Boltzmann equation in r2SCAN, with Au's mass set to 63.5 gives ordered AuIn₀.₅Ga₀.₅O₂ in P3̄m1 (temperature: 300, mass of: Au, mass: 63.5) an average lattice thermal conductivity at room temperature (BTE, r2SCAN) with the atomic mass of one element changed of 13.83 W m-1 K-1, a largest eigenvalue of κ_lat (r2SCAN, phonon BTE, T = 300 K, one element's mass altered) of 20.90 W m-1 K-1, a lattice thermal conductivity along the least conductive direction at room temperature (BTE, r2SCAN, one element's atomic mass modified) of 10.29 W m-1 K-1, a r2SCAN-BTE phonon thermal conductivity anisotropy factor (highest/lowest direction) at room temperature after changing the atomic mass of one element of 2.03, a r2SCAN BTE isotope-pure κph at room temperature, averaged over directions, with one element assigned a different mass of 13.88 W m-1 K-1 and an average frequency-normalised phonon broadening at room temperature from Boltzmann transport in r2SCAN with a modified mass for one element of 2.07 %.
Boltzmann equation in r2SCAN+rVV10, with Cd's mass set to 200.6 gives ordered Cd₀.₅Zn₀.₅Te₀.₂₅Se₀.₇₅ in C2 (temperature: 300, mass of: Cd, mass: 200.6) an average lattice thermal conductivity at room temperature (BTE, r2SCAN) with the atomic mass of one element changed of 3.67 W m-1 K-1, a largest eigenvalue of κ_lat (r2SCAN, phonon BTE, T = 300 K, one element's mass altered) of 3.81 W m-1 K-1, a lattice thermal conductivity along the least conductive direction at room temperature (BTE, r2SCAN, one element's atomic mass modified) of 3.57 W m-1 K-1, a r2SCAN-BTE phonon thermal conductivity anisotropy factor (highest/lowest direction) at room temperature after changing the atomic mass of one element of 1.07, a r2SCAN BTE isotope-pure κph at room temperature, averaged over directions, with one element assigned a different mass of 3.72 W m-1 K-1 and an average frequency-normalised phonon broadening at room temperature from Boltzmann transport in r2SCAN with a modified mass for one element of 1.92 %.
Boltzmann equation in r2SCAN, with Te's mass set to 79 predicts that ordered CuGaTe₁.₅S₀.₅ in C2 (temperature: 300, mass of: Te, mass: 79.0) has an average lattice thermal conductivity at room temperature (BTE, r2SCAN) with the atomic mass of one element changed of 6.41 W m-1 K-1, a largest eigenvalue of κ_lat (r2SCAN, phonon BTE, T = 300 K, one element's mass altered) of 7.02 W m-1 K-1, a lattice thermal conductivity along the least conductive direction at room temperature (BTE, r2SCAN, one element's atomic mass modified) of 6.05 W m-1 K-1, a r2SCAN-BTE phonon thermal conductivity anisotropy factor (highest/lowest direction) at room temperature after changing the atomic mass of one element of 1.16, a r2SCAN BTE isotope-pure κph at room temperature, averaged over directions, with one element assigned a different mass of 6.46 W m-1 K-1 and an average frequency-normalised phonon broadening at room temperature from Boltzmann transport in r2SCAN with a modified mass for one element of 2.07 %.
Boltzmann equation in r2SCAN, with Pt's mass set to 42 gives Pt₃Mg₂O₈ in R3̄m (temperature: 300, mass of: Pt, mass: 42.0) an average lattice thermal conductivity at room temperature (BTE, r2SCAN) with the atomic mass of one element changed of 20.24 W m-1 K-1, a largest eigenvalue of κ_lat (r2SCAN, phonon BTE, T = 300 K, one element's mass altered) of 24.38 W m-1 K-1, a lattice thermal conductivity along the least conductive direction at room temperature (BTE, r2SCAN, one element's atomic mass modified) of 11.98 W m-1 K-1, a r2SCAN-BTE phonon thermal conductivity anisotropy factor (highest/lowest direction) at room temperature after changing the atomic mass of one element of 2.03, a r2SCAN BTE isotope-pure κph at room temperature, averaged over directions, with one element assigned a different mass of 20.40 W m-1 K-1 and an average frequency-normalised phonon broadening at room temperature from Boltzmann transport in r2SCAN with a modified mass for one element of 1.19 %.
Boltzmann equation in r2SCAN, with Ta's mass set to 92.9 predicts that wolframite-type TaScO₄ (temperature: 300, mass of: Ta, mass: 92.9) has an average lattice thermal conductivity at room temperature (BTE, r2SCAN) with the atomic mass of one element changed of 10.42 W m-1 K-1, a largest eigenvalue of κ_lat (r2SCAN, phonon BTE, T = 300 K, one element's mass altered) of 12.82 W m-1 K-1, a lattice thermal conductivity along the least conductive direction at room temperature (BTE, r2SCAN, one element's atomic mass modified) of 7.73 W m-1 K-1, a r2SCAN-BTE phonon thermal conductivity anisotropy factor (highest/lowest direction) at room temperature after changing the atomic mass of one element of 1.66, a r2SCAN BTE isotope-pure κph at room temperature, averaged over directions, with one element assigned a different mass of 10.42 W m-1 K-1 and an average frequency-normalised phonon broadening at room temperature from Boltzmann transport in r2SCAN with a modified mass for one element of 1.60 %.
Boltzmann equation in r2SCAN+rVV10, with Li's mass set to 23 predicts that LiSnN in P63mc (temperature: 300, grain: 20, mass of: Li, mass: 23.0) has an average lattice thermal conductivity at room temperature (BTE, r2SCAN) with the atomic mass of one element changed of 4.00 W m-1 K-1, a largest eigenvalue of κ_lat (r2SCAN, phonon BTE, T = 300 K, one element's mass altered) of 5.08 W m-1 K-1, a lattice thermal conductivity along the least conductive direction at room temperature (BTE, r2SCAN, one element's atomic mass modified) of 1.85 W m-1 K-1, a r2SCAN-BTE phonon thermal conductivity anisotropy factor (highest/lowest direction) at room temperature after changing the atomic mass of one element of 2.75, a r2SCAN BTE isotope-pure κph at room temperature, averaged over directions, with one element assigned a different mass of 4.06 W m-1 K-1 and an average frequency-normalised phonon broadening at room temperature from Boltzmann transport in r2SCAN with a modified mass for one element of 3.52 %.
Boltzmann equation in r2SCAN, with P's mass set to 74.9 gives chalcopyrite ZnGeP₂ in I4̄2d (temperature: 300, mass of: P, mass: 74.9) an average lattice thermal conductivity at room temperature (BTE, r2SCAN) with the atomic mass of one element changed of 28.39 W m-1 K-1, a largest eigenvalue of κ_lat (r2SCAN, phonon BTE, T = 300 K, one element's mass altered) of 28.41 W m-1 K-1, a lattice thermal conductivity along the least conductive direction at room temperature (BTE, r2SCAN, one element's atomic mass modified) of 28.35 W m-1 K-1, a r2SCAN-BTE phonon thermal conductivity anisotropy factor (highest/lowest direction) at room temperature after changing the atomic mass of one element of 1.00, a r2SCAN BTE isotope-pure κph at room temperature, averaged over directions, with one element assigned a different mass of 29.61 W m-1 K-1 and an average frequency-normalised phonon broadening at room temperature from Boltzmann transport in r2SCAN with a modified mass for one element of 0.46 %.
Boltzmann equation in r2SCAN+rVV10, with Mg's mass set to 65.4 gives ordered Mg₀.₂₅Zn₀.₇₅O in Cm (temperature: 300, grain: 20, mass of: Mg, mass: 65.4) an average lattice thermal conductivity at room temperature (BTE, r2SCAN) with the atomic mass of one element changed of 38.64 W m-1 K-1, a largest eigenvalue of κ_lat (r2SCAN, phonon BTE, T = 300 K, one element's mass altered) of 40.59 W m-1 K-1, a lattice thermal conductivity along the least conductive direction at room temperature (BTE, r2SCAN, one element's atomic mass modified) of 36.00 W m-1 K-1, a r2SCAN-BTE phonon thermal conductivity anisotropy factor (highest/lowest direction) at room temperature after changing the atomic mass of one element of 1.13, a r2SCAN BTE isotope-pure κph at room temperature, averaged over directions, with one element assigned a different mass of 43.01 W m-1 K-1 and an average frequency-normalised phonon broadening at room temperature from Boltzmann transport in r2SCAN with a modified mass for one element of 0.70 %.
Boltzmann equation in r2SCAN+rVV10, with N's mass set to 56 predicts that W₂N in P6₃/mmc (temperature: 300, grain: 20, mass of: N, mass: 56.0) (remark: without scattering by electrons; metallic, and in good metals electrons carry most of the heat; the lattice part leaves out scattering by electrons, so may be too high) has an average lattice thermal conductivity at room temperature (BTE, r2SCAN) with the atomic mass of one element changed of 49.94 W m-1 K-1, a largest eigenvalue of κ_lat (r2SCAN, phonon BTE, T = 300 K, one element's mass altered) of 59.28 W m-1 K-1, a lattice thermal conductivity along the least conductive direction at room temperature (BTE, r2SCAN, one element's atomic mass modified) of 31.27 W m-1 K-1, a r2SCAN-BTE phonon thermal conductivity anisotropy factor (highest/lowest direction) at room temperature after changing the atomic mass of one element of 1.90, a r2SCAN BTE isotope-pure κph at room temperature, averaged over directions, with one element assigned a different mass of 52.56 W m-1 K-1 and a κph,a (300 K, r2SCAN BTE, modified mass for one atomic species) of 59.28 W m-1 K-1.
Boltzmann equation in r2SCAN+rVV10, with Bi's mass set to 74.9 predicts that Al2BiAs in I-42d (temperature: 300, mass of: Bi, mass: 74.9) has an average lattice thermal conductivity at room temperature (BTE, r2SCAN) with the atomic mass of one element changed of 43.50 W m-1 K-1, a largest eigenvalue of κ_lat (r2SCAN, phonon BTE, T = 300 K, one element's mass altered) of 44.99 W m-1 K-1, a lattice thermal conductivity along the least conductive direction at room temperature (BTE, r2SCAN, one element's atomic mass modified) of 40.52 W m-1 K-1, a r2SCAN-BTE phonon thermal conductivity anisotropy factor (highest/lowest direction) at room temperature after changing the atomic mass of one element of 1.11, a r2SCAN BTE isotope-pure κph at room temperature, averaged over directions, with one element assigned a different mass of 43.50 W m-1 K-1 and an average frequency-normalised phonon broadening at room temperature from Boltzmann transport in r2SCAN with a modified mass for one element of 0.30 %.
Boltzmann equation in r2SCAN, with Cd's mass set to 300 predicts that InCdSbTe in R3m (temperature: 300, mass of: Cd, mass: 300.0) has an average lattice thermal conductivity at room temperature (BTE, r2SCAN) with the atomic mass of one element changed of 4.47 W m-1 K-1, a largest eigenvalue of κ_lat (r2SCAN, phonon BTE, T = 300 K, one element's mass altered) of 4.91 W m-1 K-1, a lattice thermal conductivity along the least conductive direction at room temperature (BTE, r2SCAN, one element's atomic mass modified) of 3.60 W m-1 K-1, a r2SCAN-BTE phonon thermal conductivity anisotropy factor (highest/lowest direction) at room temperature after changing the atomic mass of one element of 1.36, a r2SCAN BTE isotope-pure κph at room temperature, averaged over directions, with one element assigned a different mass of 4.55 W m-1 K-1 and an average frequency-normalised phonon broadening at room temperature from Boltzmann transport in r2SCAN with a modified mass for one element of 1.61 %.
Boltzmann equation in r2SCAN, with Ag's mass set to 24.3 gives ZnAg₂SiS₄ in Pc (temperature: 300, mass of: Ag, mass: 24.3) an average lattice thermal conductivity at room temperature (BTE, r2SCAN) with the atomic mass of one element changed of 1.44 W m-1 K-1, a largest eigenvalue of κ_lat (r2SCAN, phonon BTE, T = 300 K, one element's mass altered) of 1.58 W m-1 K-1, a lattice thermal conductivity along the least conductive direction at room temperature (BTE, r2SCAN, one element's atomic mass modified) of 1.37 W m-1 K-1, a r2SCAN-BTE phonon thermal conductivity anisotropy factor (highest/lowest direction) at room temperature after changing the atomic mass of one element of 1.16, a r2SCAN BTE isotope-pure κph at room temperature, averaged over directions, with one element assigned a different mass of 1.45 W m-1 K-1 and an average frequency-normalised phonon broadening at room temperature from Boltzmann transport in r2SCAN with a modified mass for one element of 5.35 %.
Boltzmann equation in r2SCAN, with Ge's mass set to 28.1 predicts that Ca₃GeN₃ in R3̄ (temperature: 300, mass of: Ge, mass: 28.1) has an average lattice thermal conductivity at room temperature (BTE, r2SCAN) with the atomic mass of one element changed of 6.80 W m-1 K-1, a largest eigenvalue of κ_lat (r2SCAN, phonon BTE, T = 300 K, one element's mass altered) of 7.07 W m-1 K-1, a lattice thermal conductivity along the least conductive direction at room temperature (BTE, r2SCAN, one element's atomic mass modified) of 6.26 W m-1 K-1, a r2SCAN-BTE phonon thermal conductivity anisotropy factor (highest/lowest direction) at room temperature after changing the atomic mass of one element of 1.13, a r2SCAN BTE isotope-pure κph at room temperature, averaged over directions, with one element assigned a different mass of 6.86 W m-1 K-1 and an average frequency-normalised phonon broadening at room temperature from Boltzmann transport in r2SCAN with a modified mass for one element of 1.56 %.
Boltzmann equation in r2SCAN+rVV10, with H's mass set to 79.9 gives LaHI₂ in P6₃/mmc (temperature: 300, mass of: H, mass: 79.9) an average lattice thermal conductivity at room temperature (BTE, r2SCAN) with the atomic mass of one element changed of 3.16 W m-1 K-1, a largest eigenvalue of κ_lat (r2SCAN, phonon BTE, T = 300 K, one element's mass altered) of 4.31 W m-1 K-1, a lattice thermal conductivity along the least conductive direction at room temperature (BTE, r2SCAN, one element's atomic mass modified) of 0.86 W m-1 K-1, a r2SCAN-BTE phonon thermal conductivity anisotropy factor (highest/lowest direction) at room temperature after changing the atomic mass of one element of 4.99, a r2SCAN BTE isotope-pure κph at room temperature, averaged over directions, with one element assigned a different mass of 3.16 W m-1 K-1 and an average frequency-normalised phonon broadening at room temperature from Boltzmann transport in r2SCAN with a modified mass for one element of 1.25 %.
Boltzmann equation in r2SCAN+rVV10, with Hg's mass set to 65 gives Cu2HgSiTe2Se2 in Fmm2 (temperature: 300, mass of: Hg, mass: 65.0) an average lattice thermal conductivity at room temperature (BTE, r2SCAN) with the atomic mass of one element changed of 1.14 W m-1 K-1, a largest eigenvalue of κ_lat (r2SCAN, phonon BTE, T = 300 K, one element's mass altered) of 1.37 W m-1 K-1, a lattice thermal conductivity along the least conductive direction at room temperature (BTE, r2SCAN, one element's atomic mass modified) of 0.86 W m-1 K-1, a r2SCAN-BTE phonon thermal conductivity anisotropy factor (highest/lowest direction) at room temperature after changing the atomic mass of one element of 1.59, a r2SCAN BTE isotope-pure κph at room temperature, averaged over directions, with one element assigned a different mass of 1.15 W m-1 K-1 and an average frequency-normalised phonon broadening at room temperature from Boltzmann transport in r2SCAN with a modified mass for one element of 4.88 %.
Boltzmann equation in r2SCAN, with Hg's mass set to 65.4 gives Li2HgSiTe4 in I-42m (temperature: 300, mass of: Hg, mass: 65.4) an average lattice thermal conductivity at room temperature (BTE, r2SCAN) with the atomic mass of one element changed of 2.40 W m-1 K-1, a largest eigenvalue of κ_lat (r2SCAN, phonon BTE, T = 300 K, one element's mass altered) of 2.71 W m-1 K-1, a lattice thermal conductivity along the least conductive direction at room temperature (BTE, r2SCAN, one element's atomic mass modified) of 1.77 W m-1 K-1, a r2SCAN-BTE phonon thermal conductivity anisotropy factor (highest/lowest direction) at room temperature after changing the atomic mass of one element of 1.53, a r2SCAN BTE isotope-pure κph at room temperature, averaged over directions, with one element assigned a different mass of 2.43 W m-1 K-1 and an average frequency-normalised phonon broadening at room temperature from Boltzmann transport in r2SCAN with a modified mass for one element of 2.14 %.
Boltzmann equation in r2SCAN, with Hg's mass set to 69.7 gives GaHgSbTe in R3m (temperature: 300, mass of: Hg, mass: 69.7) (remark: without scattering by electrons) an average lattice thermal conductivity at room temperature (BTE, r2SCAN) with the atomic mass of one element changed of 3.04 W m-1 K-1, a largest eigenvalue of κ_lat (r2SCAN, phonon BTE, T = 300 K, one element's mass altered) of 3.24 W m-1 K-1, a lattice thermal conductivity along the least conductive direction at room temperature (BTE, r2SCAN, one element's atomic mass modified) of 2.62 W m-1 K-1, a r2SCAN-BTE phonon thermal conductivity anisotropy factor (highest/lowest direction) at room temperature after changing the atomic mass of one element of 1.24, a r2SCAN BTE isotope-pure κph at room temperature, averaged over directions, with one element assigned a different mass of 3.05 W m-1 K-1 and a κph,a (300 K, r2SCAN BTE, modified mass for one atomic species) of 3.24 W m-1 K-1.
Boltzmann equation in r2SCAN+rVV10, with S's mass set to 79 predicts that ordered CaTe₀.₅S₀.₅ in R3m (temperature: 300, grain: 20, mass of: S, mass: 79.0) has an average lattice thermal conductivity at room temperature (BTE, r2SCAN) with the atomic mass of one element changed of 2.33 W m-1 K-1, a largest eigenvalue of κ_lat (r2SCAN, phonon BTE, T = 300 K, one element's mass altered) of 2.85 W m-1 K-1, a lattice thermal conductivity along the least conductive direction at room temperature (BTE, r2SCAN, one element's atomic mass modified) of 1.30 W m-1 K-1, a r2SCAN-BTE phonon thermal conductivity anisotropy factor (highest/lowest direction) at room temperature after changing the atomic mass of one element of 2.20, a r2SCAN BTE isotope-pure κph at room temperature, averaged over directions, with one element assigned a different mass of 2.35 W m-1 K-1 and an average frequency-normalised phonon broadening at room temperature from Boltzmann transport in r2SCAN with a modified mass for one element of 2.28 %.
Boltzmann equation in r2SCAN+rVV10, with Cu's mass set to 107.9 gives SnGaCuS₄ in I4̄ (temperature: 300, mass of: Cu, mass: 107.9) an average lattice thermal conductivity at room temperature (BTE, r2SCAN) with the atomic mass of one element changed of 7.24 W m-1 K-1, a largest eigenvalue of κ_lat (r2SCAN, phonon BTE, T = 300 K, one element's mass altered) of 8.01 W m-1 K-1, a lattice thermal conductivity along the least conductive direction at room temperature (BTE, r2SCAN, one element's atomic mass modified) of 6.86 W m-1 K-1, a r2SCAN-BTE phonon thermal conductivity anisotropy factor (highest/lowest direction) at room temperature after changing the atomic mass of one element of 1.17, a r2SCAN BTE isotope-pure κph at room temperature, averaged over directions, with one element assigned a different mass of 7.40 W m-1 K-1 and an average frequency-normalised phonon broadening at room temperature from Boltzmann transport in r2SCAN with a modified mass for one element of 1.05 %.
Boltzmann equation in r2SCAN+rVV10, with Cd's mass set to 65.4 gives CdZn4Te5 in I-4m2 (temperature: 300, mass of: Cd, mass: 65.4) an average lattice thermal conductivity at room temperature (BTE, r2SCAN) with the atomic mass of one element changed of 8.50 W m-1 K-1, a largest eigenvalue of κ_lat (r2SCAN, phonon BTE, T = 300 K, one element's mass altered) of 9.60 W m-1 K-1, a lattice thermal conductivity along the least conductive direction at room temperature (BTE, r2SCAN, one element's atomic mass modified) of 6.31 W m-1 K-1, a r2SCAN-BTE phonon thermal conductivity anisotropy factor (highest/lowest direction) at room temperature after changing the atomic mass of one element of 1.52, a r2SCAN BTE isotope-pure κph at room temperature, averaged over directions, with one element assigned a different mass of 8.71 W m-1 K-1 and an average frequency-normalised phonon broadening at room temperature from Boltzmann transport in r2SCAN with a modified mass for one element of 1.19 %.
Boltzmann equation in r2SCAN, with Si's mass set to 70 gives stannite Cu2ZnSiTe4 in I-42m (temperature: 300, mass of: Si, mass: 70.0) an average lattice thermal conductivity at room temperature (BTE, r2SCAN) with the atomic mass of one element changed of 9.02 W m-1 K-1, a largest eigenvalue of κ_lat (r2SCAN, phonon BTE, T = 300 K, one element's mass altered) of 9.56 W m-1 K-1, a lattice thermal conductivity along the least conductive direction at room temperature (BTE, r2SCAN, one element's atomic mass modified) of 7.95 W m-1 K-1, a r2SCAN-BTE phonon thermal conductivity anisotropy factor (highest/lowest direction) at room temperature after changing the atomic mass of one element of 1.20, a r2SCAN BTE isotope-pure κph at room temperature, averaged over directions, with one element assigned a different mass of 9.21 W m-1 K-1 and an average frequency-normalised phonon broadening at room temperature from Boltzmann transport in r2SCAN with a modified mass for one element of 1.14 %.
Boltzmann equation in r2SCAN+rVV10, with Mg's mass set to 112.4 gives Cd₂MgSe₃ in Imm2 (temperature: 300, mass of: Mg, mass: 112.4) an average lattice thermal conductivity at room temperature (BTE, r2SCAN) with the atomic mass of one element changed of 6.81 W m-1 K-1, a largest eigenvalue of κ_lat (r2SCAN, phonon BTE, T = 300 K, one element's mass altered) of 7.24 W m-1 K-1, a lattice thermal conductivity along the least conductive direction at room temperature (BTE, r2SCAN, one element's atomic mass modified) of 6.20 W m-1 K-1, a r2SCAN-BTE phonon thermal conductivity anisotropy factor (highest/lowest direction) at room temperature after changing the atomic mass of one element of 1.17, a r2SCAN BTE isotope-pure κph at room temperature, averaged over directions, with one element assigned a different mass of 6.99 W m-1 K-1 and an average frequency-normalised phonon broadening at room temperature from Boltzmann transport in r2SCAN with a modified mass for one element of 2.22 %.
Boltzmann equation in r2SCAN, with Ge's mass set to 28.1 gives Cu₂GeO₃ in Cmc2₁ (temperature: 300, mass of: Ge, mass: 28.1) an average lattice thermal conductivity at room temperature (BTE, r2SCAN) with the atomic mass of one element changed of 2.33 W m-1 K-1, a largest eigenvalue of κ_lat (r2SCAN, phonon BTE, T = 300 K, one element's mass altered) of 2.91 W m-1 K-1, a lattice thermal conductivity along the least conductive direction at room temperature (BTE, r2SCAN, one element's atomic mass modified) of 1.91 W m-1 K-1, a r2SCAN-BTE phonon thermal conductivity anisotropy factor (highest/lowest direction) at room temperature after changing the atomic mass of one element of 1.52, a r2SCAN BTE isotope-pure κph at room temperature, averaged over directions, with one element assigned a different mass of 2.34 W m-1 K-1 and an average frequency-normalised phonon broadening at room temperature from Boltzmann transport in r2SCAN with a modified mass for one element of 4.02 %.
Boltzmann equation in r2SCAN, with Si's mass set to 73 gives AlSiCN in P3m1 (temperature: 300, mass of: Si, mass: 73.0) an average lattice thermal conductivity at room temperature (BTE, r2SCAN) with the atomic mass of one element changed of 251.37 W m-1 K-1, a largest eigenvalue of κ_lat (r2SCAN, phonon BTE, T = 300 K, one element's mass altered) of 289.71 W m-1 K-1, a lattice thermal conductivity along the least conductive direction at room temperature (BTE, r2SCAN, one element's atomic mass modified) of 174.68 W m-1 K-1, a r2SCAN-BTE phonon thermal conductivity anisotropy factor (highest/lowest direction) at room temperature after changing the atomic mass of one element of 1.66, a r2SCAN BTE isotope-pure κph at room temperature, averaged over directions, with one element assigned a different mass of 280.46 W m-1 K-1 and an average frequency-normalised phonon broadening at room temperature from Boltzmann transport in r2SCAN with a modified mass for one element of 0.22 %.